DFT results

Crystal  Case  Functional  Remark  Result
a-InGaZnO4 (low density, 5.53 g/cc)  O atom (bonded to 2 Ga and 1 Zn; 2.97 Å from the defect) at an O vacancy (charge 0; the missing O was bonded to 1 In, 2 Ga and 1 Zn; nearest metals Ga at 1.7 Å, Zn at 1.8 Å, In at 2.4 Å, Ga at 2.5 Å and Ga at 3.4 Å)  DFT (r2SCAN)  such values missed their lab check; a learned potential made the glass  ¹⁷O C_Q 5.87 MHz; asymmetry parameter of the nuclear quadrupole interaction 0.55
amorphous In-Zn mixed oxide with a molar In-to-Zn ratio of 1:1  O atom (bonded to 1 In and 3 Zn; 3.35 Å from the defect) at interstitial H (charge +1; as a hydroxyl; nearest metals Zn at 2.3 Å, Zn at 2.5 Å, In at 2.7 Å, Zn at 2.7 Å and In at 2.9 Å)  DFT (r2SCAN)  such values missed their lab check; a learned potential made the glass; includes a lasting rearrangement of the glass  ¹⁷O C_Q -1.78 MHz; asymmetry parameter of the nuclear quadrupole interaction 0.78
amorphous In-Ga mixed oxide with a molar In-to-Ga ratio of 1:5  O atom (bonded to 3 Ga; 3.02 Å from the defect) at interstitial H (charge -1; as H on metal; nearest metals Ga at 1.7 Å, In at 2.0 Å, Ga at 3.1 Å, Ga at 3.2 Å and Ga at 3.2 Å)  DFT (r2SCAN)  such values missed their lab check; a learned potential made the glass; usually not the lowest form at this charge; includes a lasting rearrangement of the glass  ¹⁷O C_Q 5.14 MHz; asymmetry parameter of the nuclear quadrupole interaction 0.64
amorphous In-Ga mixed oxide with a molar In-to-Ga ratio of 3:1  O atom (bonded to 4 In at 2.10 to 2.32 Å), no defects, quench #2  r2SCAN with semicore states  such values missed their lab check; a learned potential made the glass  ¹⁷O C_Q 3.76 MHz
amorphous In-Ga-Zn-O (In:Ga:Zn = 1:3:2)  O atom (bonded to 1 Ga and 3 Zn; 3.38 Å from the defect) at an O vacancy (charge 0; the missing O was bonded to 1 In, 1 Ga and 2 Zn; nearest metals Ga at 1.4 Å, Zn at 1.4 Å, In at 2.5 Å, Zn at 2.7 Å and Zn at 3.4 Å)  HSE06 on r2SCAN geometries  such values missed their lab check; a learned potential made the glass  ¹⁷O C_Q 3.33 MHz
amorphous In-Ga-Zn-O (In:Ga:Zn = 2:2:1)  O atom (bonded to 2 In and 1 Ga at 1.89 to 2.09 Å), no defects, quench #2  DFT (r2SCAN)  such values missed their lab check; a learned potential made the glass  ¹⁷O C_Q 6.02 MHz; asymmetry parameter of the nuclear quadrupole interaction 0.32
amorphous In-Ga oxide (In:Ga = 1:2)  O atom (bonded to 1 In and 2 Ga at 1.84 to 2.10 Å), defect-free, quenched sample 1  LAK on r2SCAN geometries  such values missed their lab check; a learned potential made the glass  ¹⁷O C_Q 4.16 MHz
amorphous In-Ga-Zn oxide (In:Ga:Zn = 1:1:2)  O atom (bonded to 1 In, 1 Ga and 1 Zn; 3.29 Å from the defect) at an O vacancy (charge +2; the missing O was bonded to 1 Ga and 2 Zn; nearest metals Zn at 1.9 Å, Zn at 2.1 Å, Ga at 2.6 Å, Ga at 3.1 Å and Zn at 3.2 Å)  HSE06 on r2SCAN geometries  such values missed their lab check; a learned potential made the glass  ¹⁷O C_Q 6.24 MHz
amorphous In-Ga-Zn oxide (In:Ga:Zn = 3:2:1)  O atom (bonded to 3 In and 1 Ga at 1.86 to 2.41 Å), defect-free, quenched sample 2  LAK on r2SCAN geometries  such values missed their lab check; a learned potential made the glass  ¹⁷O C_Q -2.80 MHz
amorphous In-Ga-Zn-O (In:Ga:Zn = 5:1:6)  O atom (bonded to 1 In, 1 Ga and 1 Zn; 3.90 Å from the defect) at interstitial H (charge +1; as a hydroxyl; nearest metals Zn at 2.4 Å, Zn at 2.4 Å, In at 2.5 Å, Zn at 2.8 Å and In at 2.9 Å)  LAK on r2SCAN geometries  such values missed their lab check; a learned potential made the glass  ¹⁷O C_Q 3.86 MHz
amorphous In-Ga-Zn-O (In:Ga:Zn = 4:2:3)  O atom (bonded to 2 In and 1 Zn; to 1 In, 1 Ga and 1 Zn without the defect; 2.52 Å from the defect) at an O vacancy holding one H (charge -1; as H on metal; the missing O was bonded to 1 In, 1 Ga and 1 Zn; nearest metals Zn at 1.8 Å, In at 1.8 Å, In at 2.8 Å, In at 2.9 Å and Ga at 3.1 Å)  DFT (r2SCAN)  such values missed their lab check; a learned potential made the glass; metals trap two of the electrons, and in HSE06 such forms are almost never as stable as charge +1  ¹⁷O C_Q 1.79 MHz; asymmetry parameter of the nuclear quadrupole interaction 0.21